Simulation summary

Calculations on the reaction CCO* → CO* + C* on Ir(211) with optB88-vdW//rev-vdW-DF2 (remark: the same calculation in rev-vdW-DF2 missed its lab check) yield an activation barrier from the adsorbed reactant of 0.31 eV.
With GGA-PBEsol, we obtain for the (210)-oriented twin boundary within monoclinic ZrO₂ (remark: from thin grains and few k-points, so it can be tenths of an eV off; the two grains' band edges are offset, which narrows the gap) a highest occupied level relative to the bulk valence band maximum of -0.04 eV and a lowest empty level relative to the bulk conduction band minimum of 0.05 eV.
With scalar-relativistic MP2, we obtain for a two-atom system of uncharged Ti and Cr in free space (lowest electronic state found, relative to the separate atoms) (remark: not checked against measurements) an interaction energy (0.25 Å apart) of 6177.9 eV, an interaction energy (0.3 Å apart) of 3976.2 eV, an interaction energy (0.35 Å apart) of 2657.8 eV, an interaction energy (0.4 Å apart) of 1851.8 eV, an interaction energy (0.45 Å apart) of 1341.9 eV and an interaction energy (0.5 Å apart) of 1000.3 eV.
Calculations on GaAs (F-43m) with Be on 3.12% of the Ga sites (6.9×10²⁰ cm⁻³) (periodic array of neutral dopants, at the undoped r2SCAN lattice, no spin-orbit coupling) with HSE06 on r2SCAN geometries (remark: this method missed its lab check) yield a rise of the absorption edge of 0.440 eV, an optical effective mass of the holes of 0.405 m_e and a unscreened plasma energy of 1.53 eV.
Calculations on the etch step *Ga + *OH + HF(g) → *Ga-F + H2O(g) (HF turning OH into H2O, with its F going to Ga) on amorphous InGaZnO₄ surface with 6.9 OH nm⁻² (1.16 nm² cell) with RPBE//r2SCAN+rVV10 (remark: not checked against measurements; one patch of a glass that a learned potential made; the surface is metastable, as it has a lower form) yield an adsorption energy before reaction (negative if bound) of -0.44 eV, a reaction energy (from the separated reactants to the separated products) of -0.53 eV, a reaction energy (from the separated reactants to the separated products, at the best site found) of -0.43 eV, a reaction energy (from the separated reactants to the adsorbed products, before desorption) of -0.63 eV and a desorption energy of the gaseous product of 0.10 eV.
With rev-vdW-DF2//r2SCAN+rVV10, we obtain for atomic F adsorbed on bare GaSb(110) (coverage 0.63 per nm²) (remark: the same calculation in r2SCAN+rVV10 missed its lab check; a self-trapped state could be lower; the gap nearly closes, so it's sensitive to the cell and method) an adsorption energy (negative if bound) of -4.26 eV and an adsorption energy (against half a free F2 molecule) of -3.08 eV.
Calculations on gaseous Zn(CH2Ph)Cl (name: (benzyl)chlorozinc) with ωB97M-V//ωB97X-D3(BJ) (remark: not checked against measurements) yield an adiabatic ionization energy of 8.17 eV, an adiabatic electron affinity of 0.53 eV and an anion vertical detachment energy of 1.60 eV.
Calculations on the reaction SiMe3(NMe2) → SiMe3* + NMe2* (SiMe3(NMe2) = (dimethylamino)trimethylsilane) on a-Ta₂O₅ with a surface OH coverage of 4.7 per nm² (1.27 nm² cell) with rev-vdW-DF2//r2SCAN+rVV10 (remark: r2SCAN+rVV10 missed its lab check on barriers; one patch of a glass that a learned potential made; the slab has a lower form) yield an activation barrier (from the adsorbed state) of 0.75 eV and a transition-state energy (relative to the separated reactants) of -0.33 eV.
Calculations on *CH₃C(CH₂)O → *CH₂C(CH₂)O + *H over Ru(101̄5) with optB88-vdW//rev-vdW-DF2 (remark: the same calculation in rev-vdW-DF2 missed its lab check) yield an activation barrier from the adsorbed reactant of 0.54 eV.
Calculations on the gas-phase silylation Al(CH3CH(CH3)O)(CH3)2 + Si2H6 → Al(CH3CH(CH3)O)(SiH3)(CH3) + SiH3CH3 with ωB97X-D3(BJ) yield a reaction entropy at 298 K and 1 bar of -13.3 J/(mol K) and a zero-point contribution to the reaction enthalpy of 4.1 kJ/mol.
With r2SCAN+rVV10, we obtain for pyridine adsorbed on aminated monoclinic HfO2(001), with 3.8 bridging NH2 and 3.8 bridging OH per nm² (coverage 0.95 per nm², intact) (remark: not checked against measurements; the surface is metastable, as it has a lower form) an adsorption energy (negative if bound) of -0.89 eV.
With optB86b-vdW on r2SCAN geometries, we obtain for Au migration by the vacancy mechanism in NiAl (Pm-3m) (on Al's site, paired with a vacancy of Al) (remark: not checked against measurements) a solute-vacancy binding energy (positive if they attract) of 0.30 eV.
With HSE, we obtain for an O vacancy near the interface of SiO₂ on Si-strained Si₀.₅Ge₀.₅(001) (2.1 Å into the amorphous SiO2 from interface 2, at a site bonded to 2 Si) (remark: one site in one model) a net spin moment (charge state 0) of 0.00 μB and a shortest distance across the vacancy, Si-Si (charge state 0) of 2.56 Å.
With ωB97M-V//ωB97X-D3(BJ), we obtain for gaseous SiO (name: silicon monoxide) a ground-state spin multiplicity of 1.
Calculations on the reaction RuI(CO)⁺(g) → Ru(CO)(g) + I⁺(g) with ωB97M-V//ωB97X-D3(BJ) (remark: not checked against measurements; includes a large, rough spin-orbit shift) yield a dissociation energy at 0 K of 4.60 eV.
With rev-vdW-DF2, we obtain for AlH(N(CH3)3) adsorbed on Ni(111) (remark: some starts fell apart, so it may be short-lived) a shortest bond from adsorbate Al to surface Ni of 2.25 Å, a shortest bond from adsorbate H to surface Ni of 1.56 Å, a Al-N bond length within the adsorbate of 2.01 Å, a C-N bond length within the adsorbate of 1.49 Å and a Al-H bond length within the adsorbate of 1.88 Å.
With r2SCAN+rVV10, we obtain for the reaction PH2* + H* → PH* + H2(g) (elimination from an adsorbed fragment; the group's H leaves with the other site's H) at two neighbouring rebonded atoms at a step's foot (Si-PH2 and Si-H) on otherwise hydrogen-terminated Si(001) 2x1 surface with rebonded SB-type steps (4.73 nm² cell) (remark: not checked against measurements) a reaction energy (to the separated products, at the best site found) of 1.46 eV.
With rev-vdW-DF2, we obtain for the band of the torsion of OH bonded to Si (one mode per cell) at the reacting site after the step Hf-O-H* + ZrCl4 → Hf-O-ZrCl3* + HCl (earlier: HfCl4 binds at O-H and loses Cl as HCl, then H2O replaces the grafted group's Cl with OH, releasing HCl (three times)) on α-cristobalite SiO₂(101) slab bearing 4.9 single silanols (≡Si-OH) per square nanometer of surface (1.6 nm² cell) (remark: such values missed their lab check in r2SCAN+rVV10; the product may have lower forms; less sure, as it couples to atoms that were held) a harmonic wavenumber of 507 cm-1.
Calculations on a Ruddlesden-Popper Sr₃Ti₂O₇ supercell (2 f.u.) containing 1 La and 1 Na on the Sr sublattice (lowest arrangement found, stress-free, space group P1, the ideal Ruddlesden-Popper cell's axes a ≤ b) with GGA-PBEsol (remark: the same calculation in PBEsol on the r2SCAN+rVV10 structure missed its lab check) yield an optical permittivity along a of 5.47, an optical permittivity along b of 5.47 and an optical permittivity along c of 5.01.
Calculations on the intrinsic-type stacking fault on the (111) plane of InAs (indium arsenide) (#216) with HSE06 on r2SCAN geometries (remark: the cell has little or no gap) yield a fault energy of 26.8 mJ/m².
Calculations on a Cl atom (bonded to Al and 2 Ru of the surface; one of 2 alike) of reacted SOCl2 (split into OS (on Al and Ru) and 2 × Cl (on Al and Ru)) on bare RuAl(110) (coverage 1.00 per nm²) with PBEsol ΔSCF on r2SCAN+rVV10 geometries (remark: its lab check passed, but had no case like this; other products may be lower) yield a core-level Cl 2p3/2 binding energy (from the Fermi level, calibrated to one measured line) of 198.95 eV.
Calculations on a Zn atom (bonded to 5 O at 1.92 to 2.28 Å) in amorphous phase of In-Ga-Zn-O with 4:1:1 cation stoichiometry (defect-free, quenched sample 4) with HSE06 on r2SCAN geometries (remark: such values missed their lab check; a learned potential made the glass) yield a quadrupole coupling C_Q of ⁶⁷Zn of -26.3 MHz.
Calculations on F_O in HfZrO₄ (hafnium zirconium oxide) (#7) (polar orthorhombic phase, Hf and Zr in alternate (001) planes, charge +1, on the O site with 2 Hf at 2.04 to 2.13 Å and 1 Zr at 2.17 Å) with r²SCAN (remark: such values missed their lab check) yield an initial-state O 1s binding-energy shift from the perfect crystal (one atom 2.5 Å from the defect's centre) of 0.25 eV, an initial-state O 1s binding-energy shift from the perfect crystal (one atom 2.6 Å from the defect's centre) of 0.21 eV, an initial-state O 1s binding-energy shift from the perfect crystal (mean over 3 atoms 2.7 Å from the defect's centre) of 0.19 eV, an initial-state O 1s binding-energy shift from the perfect crystal (one atom 2.8 Å from the defect's centre, the lower in value of 2 sorts there) of 0.15 eV, an initial-state O 1s binding-energy shift from the perfect crystal (one atom 2.8 Å from the defect's centre, the higher in value of 2 sorts there) of 0.21 eV and an initial-state O 1s binding-energy shift from the perfect crystal (one atom 2.9 Å from the defect's centre) of 0.15 eV.
With DD-PBE0 on HSE06 geometries, we obtain for Al_Ti in rutile TiO₂ (#136) (charge 0, spin 1/2, about C1 symmetry, nucleus: Ti with 6 O at 1.82 to 2.16 Å, 2.16 Å from the atom with the most spin) an isotropic ⁴⁷Ti hyperfine coupling a of 2.41 MHz, an axial ⁴⁷Ti hyperfine coupling b (A∥ = a + 2b) of 0.15 MHz, a quadrupole coupling eQVzz/h of ⁴⁷Ti of 22.0 MHz and a net spin on the atom (in its Voronoi cell) of -0.016 electrons.